r2SCAN+rVV10//rev-vdW-DF2 gives the reaction dmbd* → CH3C(CH)C(CH2)CH3* + H* on Ru(10-11) (dmbd: 2,3-dimethylbutadiene) (remark: the same calculation in rev-vdW-DF2 missed its lab check) an activation energy (Ea) relative to the adsorbed reactant state of 0.27 eV and a transition-state level on the energy profile, with the gas-phase reactant as zero of -2.86 eV.
rev-vdW-DF2 gives *MoO2Cl2 → *MoOCl2 + *O on Mo(110) predosed with boron to 23.2 atoms nm⁻² (simulation cell of 1.12 nm² in the surface plane) (remark: this method missed its lab check on clean surfaces' barriers) an activation energy (Ea) relative to the adsorbed reactant state of 0.46 eV, a transition-state level on the energy profile, with the gas-phase reactant as zero of -1.38 eV and a transition-state destabilisation relative to the clean surface, both energies referenced to the gas (positive = less stable) of 3.32 eV.
optB88-vdW//rev-vdW-DF2 predicts that the reaction Al(CH3CH(CH2)CH3)2(dmap)* → Al(CH3CH(CH2)CH3)2* + dmap* on Al-terminated θ-CuAl2(001) (dmap: 1-dimethylamino-2-propoxide) (remark: the same calculation in rev-vdW-DF2 missed its lab check; the barrier may be too low, as DFT didn't follow the whole path; DFT didn't follow the whole path) has an activation energy (Ea) relative to the adsorbed reactant state of 0.82 eV and a transition-state level on the energy profile, with the gas-phase reactant as zero of -1.15 eV.
optB88-vdW//rev-vdW-DF2 predicts that the elementary step MoOI* + * → MoI* + O* on tetragonal MoSi2(112) with Si termination (remark: the same calculation in rev-vdW-DF2 missed its lab check) has an activation energy (Ea) relative to the adsorbed reactant state of 0.96 eV.
optB88-vdW//rev-vdW-DF2 gives SiCl3* → SiCl2* + Cl* on the Si-terminated Mo5Si3(110) surface (remark: the same calculation in rev-vdW-DF2 missed its lab check) an activation energy (Ea) relative to the adsorbed reactant state of 0.32 eV.
rev-vdW-DF2 gives C–N bond cleavage in chemisorbed CN, leaving C and N adatoms on Cu(111) (remark: this method missed its lab check; the surface itself rearranges) an activation energy (Ea) relative to the adsorbed reactant state of 3.78 eV.
r2SCAN+rVV10//rev-vdW-DF2 predicts that the reaction SiCl3N(CH3)2* → SiCl2N(CH3)2* + Cl* on Si-terminated NbSi2(10-12) (remark: the same calculation in rev-vdW-DF2 missed its lab check) has an activation energy (Ea) relative to the adsorbed reactant state of 0.58 eV and a transition-state level on the energy profile, with the gas-phase reactant as zero of -0.14 eV.
r2SCAN+rVV10//rev-vdW-DF2 predicts that the reaction CNHC* → CNC* + H* on Ni(111) (remark: the same calculation in rev-vdW-DF2 missed its lab check) has an activation energy (Ea) relative to the adsorbed reactant state of 1.34 eV.
RPBE//rev-vdW-DF2 predicts that the reaction cyclo[CH2CH2CH2CHCH]* → cyclo[CH2CH2CHCHCH]* + H* on Rh(211) has an activation energy (Ea) relative to the adsorbed reactant state of 0.34 eV and a transition-state level on the energy profile, with the gas-phase reactant as zero of -0.37 eV.
rev-vdW-DF2 gives the dissociation of cyclo[CH(SiH)CHCHCHCH]* into cyclo[CH(Si)CHCHCHCH]* and H* on the Si-terminated (011) surface of MnP-type RhSi (axes b < a < c) (remark: this method missed its lab check) an activation energy (Ea) relative to the adsorbed reactant state of 0.45 eV.
r2SCAN+rVV10//rev-vdW-DF2 predicts that the reaction CH3CH* → CH3C* + H* on W(110) (remark: the same calculation in rev-vdW-DF2 missed its lab check) has an activation energy (Ea) relative to the adsorbed reactant state of 0.09 eV.
optB88-vdW//rev-vdW-DF2 predicts that BH2OC(CH3)(CHC(CH3)(O))* → BHOC(CH3)(CHC(CH3)(O))* + H* on Ir(111) (remark: the same calculation in rev-vdW-DF2 missed its lab check; the barrier may be far too high, as the path may not begin at the reactant's lowest pose; an earlier saddle may be higher) has an activation energy (Ea) relative to the adsorbed reactant state of 0.29 eV and a transition-state level on the energy profile, with the gas-phase reactant as zero of -1.60 eV.
optB88-vdW//rev-vdW-DF2 predicts that C–C bond scission (C2* → 2 C*) on the Al–Ir-terminated (110) surface of IrAl (remark: the same calculation in rev-vdW-DF2 missed its lab check; the surface itself rearranges; only an estimate, as no saddle converged) has an activation energy (Ea) relative to the adsorbed reactant state of 2.31 eV.
RPBE//rev-vdW-DF2 predicts that the elementary step CH3C(C)CH* + * → CH3CC* + CH* on Al-terminated RuAl(100) has an activation energy (Ea) relative to the adsorbed reactant state of 1.83 eV.
optB88-vdW//rev-vdW-DF2 gives CH4_ad → CH3_ad + H_ad on TiSi2(021) (C49 phase, Si termination, axes b > c > a) (remark: the same calculation in rev-vdW-DF2 missed its lab check; the barrier may be too low, as DFT didn't follow the whole path) an activation energy (Ea) relative to the adsorbed reactant state of 1.49 eV and a transition-state level on the energy profile, with the gas-phase reactant as zero of 1.33 eV.
r2SCAN+rVV10//rev-vdW-DF2 gives the reaction SiCl2N(C(CH3)(NCH3))(CH3)* → SiClN(C(CH3)(NCH3))(CH3)* + Cl* on Sc/Si-terminated ScSi(010) (axes c < a < b) (remark: the same calculation in rev-vdW-DF2 missed its lab check) an activation energy (Ea) relative to the adsorbed reactant state of 0.18 eV.
RPBE//rev-vdW-DF2 gives the reaction Mo(N(CH3)2)2(NH3)* → Mo(N(CH3)2)2(NH2)* + H* on Mo/N-terminated β-Mo2N(001) (remark: the barrier may be too low, as DFT didn't follow the whole path) an activation energy (Ea) relative to the adsorbed reactant state of 0.86 eV.
optB88-vdW//rev-vdW-DF2 predicts that AlClI* → AlCl* + I* on Al/Rh-terminated RhAl(110) (remark: the same calculation in rev-vdW-DF2 missed its lab check; a pose with a barely broken bond is lower; DFT didn't follow the whole path) has an activation energy (Ea) relative to the adsorbed reactant state of 0.03 eV.
RPBE//rev-vdW-DF2 gives SiHCl3* dissociation to SiCl3* + H* over Si-terminated TiSi(210) (lattice constants b < c < a) an activation energy (Ea) relative to the adsorbed reactant state of 0.03 eV and a transition-state level on the energy profile, with the gas-phase reactant as zero of -0.18 eV.
rev-vdW-DF2 gives CH2N* dissociation to CH2* + N* over Si-terminated HfSi(210) (lattice constants b < c < a) (remark: this method missed its lab check) an activation energy (Ea) relative to the adsorbed reactant state of 1.64 eV.
r2SCAN+rVV10//rev-vdW-DF2 gives the surface reaction Ta(NH)Br5* → TaBr5* + NH* on the N termination of ε-phase TaN(10-11) (remark: the same calculation in rev-vdW-DF2 missed its lab check; only an estimate, as no saddle converged; a reactant or product has no intact minimum; further bonds break past the saddle) an activation energy (Ea) relative to the adsorbed reactant state of 0.64 eV.
RPBE//rev-vdW-DF2 gives the dissociation of adsorbed SiClF into adsorbed SiCl and F on Ni/Si-terminated NiSi(010) (b < a < c setting) an activation energy (Ea) relative to the adsorbed reactant state of 0.33 eV.
RPBE//rev-vdW-DF2 gives the reaction SiClF2* → SiClF* + F* on Si-terminated Mo3Si(110) an activation energy (Ea) relative to the adsorbed reactant state of 0.60 eV.
rev-vdW-DF2 gives Al(CH3)ClF* → Al(CH3)F* + Cl* on the Al-terminated Al3Ti(110) surface (remark: this method missed its lab check; the top lies below the separated reactants or products) an activation energy (Ea) relative to the adsorbed reactant state of 0.23 eV and a transition-state level on the energy profile, with the gas-phase reactant as zero of -1.58 eV.